Simulation summary

compound	space group	method	remark	result
Fm-3m Be2C(111) on F-43m SiC(111)B	-	r²SCAN+rVV10 with HSE06 band edges	-	valence band offset of Be2C with respect to SiC 2.05 eV; conduction band offset of Be2C with respect to SiC 1.74 eV
ErMg(100) (Pm-3m)/BaSiN2(010) (Cmce) stack	-	r²SCAN+rVV10	this method failed a lab check: work of separation	work of separation 0.631 J m-2
Th3N4(0001) (R-3m)/ZnSe(111)B (F-43m) stack, coincidence cell 2	-	r²SCAN+rVV10	-	work of separation 1.28 J m-2; shortest film–substrate distance 1.87 Å; interfacial dipole -0.305 eV
tantalum niobium telluride TaNb3Te8	P-6m2	r²SCAN+rVV10	the magnetic order is undecided	maximum atomic magnetic moment μ_max 0.60 μ_B; μ0M 0.06 T; magnitude of the spin polarization at the Fermi level 18 %; lowest energy among non-FM spin configurations, referenced to FM 0.0 meV per magnetic atom
NaScO2(0001) (R-3m)/WSe2(0001) (P6_3/mmc) stack	-	r²SCAN+rVV10	-	work of separation 0.343 J m-2; shortest film–substrate distance 3.08 Å; interfacial dipole -1.31 eV
Ta(110) (Im-3m)/TaSi2(10-10) (P6_422) stack	-	r²SCAN+rVV10	-	work of separation 4.89 J m-2; shortest film–substrate distance 2.49 Å; work function of Ta minus that of TaSi2 0.486 eV
AlTi4N3(0001) (P6_3/mmc)/InAs(110) (F-43m) stack, coincidence cell 3	-	r²SCAN+rVV10	-	shortest film–substrate distance 2.45 Å; interfacial dipole 0.649 eV
Im-3m Na(110) on Pm-3n Mo3Si(110)	-	r²SCAN+rVV10	-	work of separation 1.43 J m-2; shortest film–substrate distance 3.07 Å; work function of Na minus that of Mo3Si -1.03 eV
WS2/W0.75Mo0.25Te2 bilayer	-	HSE06 with r²SCAN's spin-orbit shift	-	calculated band gap Eg of W0.75Mo0.25Te2 1.22 eV; calculated band gap Eg of WS2 2.04 eV
P-6m2 TaN(10-10) on Fddd Sc2S3(001)	-	r²SCAN+rVV10	this method failed a lab check: work of separation	work of separation 0.592 J m-2
yttrium hafnium nitride Y3HfN4	Cmmm	r²SCAN	-	formation energy from the elements -1.97 eV atom⁻¹
HfN(100) (Fm-3m)/BiCuS2(001) (Pnma) stack	-	r²SCAN+rVV10	-	shortest film–substrate distance 2.24 Å; interfacial dipole -2.89 eV
TaAs2(20-1) (C2/m)/PtSb(10-10) (P6_3/mmc) stack	-	r²SCAN+rVV10	-	work of separation 1.10 J m-2; shortest film–substrate distance 2.56 Å; work function of TaAs2 minus that of PtSb 0.616 eV
Ni with Se in solid solution (600 K)	-	r²SCAN	-	free energy change per solute atom on segregation from the bulk to grain boundaries -0.925 eV; E_seg at the most stable site -1.21 eV; volume change per solute atom 4.75 Å^3
NdHg(110) (Pm-3m)/In4Sn3O12(100) (P-1) stack	-	r²SCAN+rVV10	this method failed a lab check: work of separation	work of separation 2.85 J m-2
MgB4(100) (Pnma)/Bi2Te3(0001) (R-3m) stack	-	r²SCAN+rVV10	-	work of separation 0.403 J m-2; shortest film–substrate distance 2.74 Å
Zr5GaSn3 intermetallic	P6_3/mcm	r²SCAN	-	magnetic moment per atom 0.00 μB/atom
titanium niobium carbide TiNbC2	R-3m	r²SCAN	-	mass density 6.39 g/cc; formation energy with respect to competing phases 7 meV per atom; crystal binding energy relative to isolated atoms 7.42 eV atom⁻¹; density of states at the Fermi level 0.30 per eV per atom
R-3m NaYS2(10-14) on Ia-3 La2O3(110)	-	r²SCAN+rVV10 with HSE06 band edges	-	valence band offset of NaYS2 with respect to La2O3 1.36 eV; conduction band offset of NaYS2 with respect to La2O3 -0.373 eV
ZnGeO3(0001) (R-3)/Ge2As2Te5(0001) (P-3m1) stack	-	r²SCAN+rVV10	-	work of separation 0.582 J m-2; shortest film–substrate distance 2.75 Å; interfacial dipole 0.811 eV
Ta(110) (Im-3m)/YScO3(001) (Pnma)	-	r²SCAN+rVV10 with HSE06 band edges	this method failed a lab check: a barrier's change between two metals on one substrate	electron injection barrier 2.53 eV; hole injection barrier 3.77 eV
LaSF(001) (P4/nmm)/CoAsS(010) (Pca2_1) heterostructure	-	r²SCAN+rVV10 with HSE06 band edges	-	valence band offset of LaSF with respect to CoAsS -1.61 eV; conduction band offset of LaSF with respect to CoAsS -1.04 eV
NbTe2(20-1) (C2/m)/TaN(100) (Fm-3m) stack	-	r²SCAN+rVV10	-	work of separation 1.46 J m-2; shortest film–substrate distance 2.82 Å; work function of NbTe2 minus that of TaN 1.97 eV
W0.5Mo0.5Te2/MoSeTe bilayer	-	r²SCAN+rVV10 with HSE06 band edges	this method failed a lab check: barrier for holes	valence band offset of MoSeTe with respect to W0.5Mo0.5Te2 -0.101 eV
Bi(0001) (R-3m)/Au(111) (Fm-3m) stack	-	r²SCAN+rVV10	-	work of separation 1.08 J m-2; shortest film–substrate distance 2.79 Å; work function of Bi minus that of Au -1.29 eV
MoSe2/WSTe bilayer	-	r²SCAN+rVV10 with HSE06 band edges	this method failed a lab check: barrier for holes	valence band offset of WSTe with respect to MoSe2 0.922 eV
Al0.75In0.25Sb/In0.9375Ga0.0625As0.4375Sb0.5625 heterostructure (substrate: Al0.75In0.25Sb(001))	-	HSE06 + SOC	a layer has next to no gap	conduction band offset of In0.9375Ga0.0625As0.4375Sb0.5625 with respect to Al0.75In0.25Sb -1.23 eV; valence band offset of Al0.75In0.25Sb with respect to In0.9375Ga0.0625As0.4375Sb0.5625 -0.164 eV; calculated band gap Eg of Al0.75In0.25Sb 1.42 eV; calculated band gap Eg of In0.9375Ga0.0625As0.4375Sb0.5625 0.0242 eV
titanium indium antimonide Ti6InSb	Amm2	r²SCAN	-	calculated electronic band gap 0.00 eV
Pbcn Mo2C(010) on R-3c AlF3(01-12)	-	r²SCAN+rVV10	-	shortest film–substrate distance 2.18 Å; interfacial dipole -1.79 eV
Mg0.8125Cd0.1875Se/Mg0.1875Cd0.8125S heterostructure (substrate: InP(001))	-	HSE06 + SOC	-	conduction band offset of Mg0.1875Cd0.8125S with respect to Mg0.8125Cd0.1875Se -0.688 eV; valence band offset of Mg0.8125Cd0.1875Se with respect to Mg0.1875Cd0.8125S 0.109 eV; calculated band gap Eg of Mg0.8125Cd0.1875Se 3.01 eV; calculated band gap Eg of Mg0.1875Cd0.8125S 2.43 eV
WSi2(001) (I4/mmm)/SrV2O6(100) (Pnma) stack	-	r²SCAN+rVV10	this method failed a lab check: work of separation	work of separation 0.837 J m-2
Al2O3(0001) (R-3c)/ThO2(111) (Fm-3m) stack	-	r²SCAN+rVV10	-	work of separation 1.36 J m-2; shortest film–substrate distance 1.84 Å; interfacial dipole 0.491 eV